r2SCAN+rVV10 predicts that orthorhombic InYbCaSe4 (#62) has an average Ca Bader charge of 1.52 e, an average Yb Bader charge of 1.79 e, an average In Bader charge of 1.14 e and an average Se Bader charge of -1.11 e.
DFT (r2SCAN) predicts that monoclinic Ir2La3Si4 (#12) has an average La Bader charge of 1.40 e, an average Ir Bader charge of -1.86 e and an average Si Bader charge of -0.12 e.
DFT (r2SCAN) predicts that Nb3Cu2N (P4132) has an average Nb Bader charge of 1.01 e, an average Cu Bader charge of -0.63 e and an average N Bader charge of -1.76 e.
DFT (r2SCAN) gives YPtCu (Cmcm) an average Y Bader charge of 1.74 e, an average Pt Bader charge of -1.60 e and an average Cu Bader charge of -0.14 e.